First-principles data

the reaction Mo(PF3)6* → Mo(PF3)5* + PF3* on Si-terminated hexagonal MoSi2(10-11) was studied in r2SCAN+rVV10//rev-vdW-DF2 (remark: the same calculation in rev-vdW-DF2 missed its lab check), where its barrier height from the adsorbed reactant to the transition state equals 1.49 eV and its energy of the activated complex relative to the reactant in the gas phase equals 0.87 eV. The reaction Ru(tmm)(CO)3 → Ru(tmm)(CO)2* + CO* (Ru(tmm)(CO)3 = tricarbonyl(trimethylenemethane)ruthenium) at a full inhibitor layer of thiophene (bound by thiophene → C4H4S*; 2.5 per nm²) on clean Ru(0001) surface (1.57 nm² surface unit cell) was studied in rev-vdW-DF2//r2SCAN+rVV10 (remark: not checked against measurements; an unconfirmed saddle), where its transition-state energy referenced to the reactants at infinite separation equals 0.02 eV, its barrier height measured from the adsorbed state equals 0.72 eV and its ΔE‡ shift of the TS level by the inhibitor (inhibited − uninhibited, best site on each) equals 3.35 eV. Within DFT-r2SCAN, a Zn atom (bonded to 3 O; 2.33 Å from the defect) at interstitial H (charge -1; as a hydroxyl; nearest metals Zn at 2.3 Å, In at 2.5 Å, In at 2.6 Å, In at 3.0 Å and Ga at 3.5 Å) in low-density amorphous structure of InGaZnO4 at 5.53 grams per cubic centimetre (remark: not checked against measurements; a learned potential made the glass; metals trap two of the electrons, and in HSE06 such forms are almost never as stable as charge +1; includes a lasting rearrangement of the glass; without the cell's charged background, about 0.2 eV higher per unit of positive charge; with the core hole its sign may differ) is found to have a Zn 1s binding energy shift without final-state effects, relative to the Zn average in the defect-free film of 0.30 eV and a defect-induced initial-state shift in the Zn 1s binding energy of the same atom of -0.06 eV. the aqueous equilibrium [Hg(H2O)6]²⁺ + CH2N5⁻ ⇌ [Hg(CH3N5)(OH)(H2O)2]⁺ + 3 H2O (ligand, in any protonation state: 5-aminotetrazolate) was studied in r2SCAN-D4/SMD//B3LYP-D4 with 12 explicit outer waters (remark: the same calculation in ωB97M-V/SMD missed its lab check; the method's mean absolute error on like measurements is 1.9 log units), where its log stability constant (log₁₀ K) at 25 °C equals 8.0. Within ωB97M-V/SMD//B3LYP-D4 with 12 explicit outer waters, [Ce(H2O)8]³⁺ in aqueous solution (square antiprismatic, doublet) is found to have an average total IAO charge on the outer-sphere water molecules of 0.74 e. Within DFT-HSE06, substitutional O (OC) in diamond (C) (ground-state configuration in each charge state) is found to have a lowest diagonal component of the elastic dipole tensor in its principal axes, for charge state -1 and a Fermi level at the valence band edge (positive if it swells the crystal) of -3.6 eV, an elastic dipole tensor, middle principal component, q = -1, EF at VBM, positive if the defect expands the lattice of 17.2 eV and a highest principal component of the elastic dipole tensor, P_max (charge state -1, Fermi level at the valence band maximum, positive for expansion of the host) of 28.2 eV. the unimolecular decomposition of HCOF(g) to FCO(g) and H(g) was studied in r2SCAN-D4//ωB97X-D3(BJ) (remark: not checked against measurements), where its BDE at 0 K equals 4.12 eV. The reaction Ge2H6(g) → GeH3* + GeH3* (dissociative adsorption) at the two atoms of one dimer (bare Si and bare Si) on H-terminated Si(001)-(2×1) apart from the reaction site, with one subsurface Sb atom directly below the reaction site (surface cell area 2.36 nm²) was studied in HSE06-D3(BJ)//r2SCAN+rVV10 (remark: r2SCAN+rVV10 missed its lab check on barriers), where its ΔE‡ (from the adsorbed state) equals 0.70 eV, its apparent barrier referenced to separated reactants equals 0.06 eV, its backward reaction barrier equals 1.86 eV and its max(Ej − Ei) over all states i and later states j of the reaction path equals 0.70 eV.